At the r2SCAN meta-GGA level, PbCdSn<sub>2</sub>Te<sub>4</sub> [Pmmm] shows a G<sub>Hill</sub> of 24.48 GPa, a Hill Young's modulus E<sub>H</sub> of 62.26 GPa, a polycrystalline Poisson's ratio ν (Hill average) of 0.272, a polycrystalline P-wave velocity of 3.351 km/s, a speed of sound (shear waves, polycrystal) of 1.875 km/s and a θ<sub>D</sub> from elastic constants of 196.1 K.

According to DFT-LDA, Nb<sub>3</sub>WNi<sub>4</sub>Ge<sub>4</sub> [Pm] (remark: doubtful: it includes the strain energy of another functional's geometry) has a formation enthalpy of -0.46 eV/atom.

At the optB88-vdW level, a Ca<sub>2</sub>W<sub>2</sub>N<sub>5</sub>(001) slab [C2/m] (11.4 Å thick layer) shows a workfunction of 3.08 eV.

According to r2SCAN meta-GGA, RbCaVI2Cl4 [C2] has a calculated band gap E<sub>g</sub> of 0.86 eV.

According to DFT (PBEsol), neutral interstitial F in Cu<sub>2</sub>GaAlO<sub>4</sub> [Pmma] (32-atom host supercell, chemical potentials taken from the elemental phases) has an energy of formation of -1.49 eV.

At the SevenNet-0 (machine-learned potential) level, a Zn-on-Ru substitution in Ca<sub>2</sub>Ru<sub>2</sub>O<sub>7</sub> [I4<sub>1</sub>/amd] (1 in every 8 substituted) shows a substitution energy of 1.05 eV.

At the r2SCAN meta-GGA level, a Lu-on-Ti substitution in cubic TiS<sub>2</sub> [Fd-3m] (1 in every 16 substituted) shows a substitution energy of -0.41 eV.

According to DFT (PBEsol), a MgAg<sub>2</sub>SiTe<sub>4</sub>(100) slab [I-42m] (9.4 Å thick layer) (remark: doubtful: the cells may differ in a second way, such as a distortion that only some of them made, so their differences needn't come from the stated change) has a specific surface energy of 0.56 J/m^2.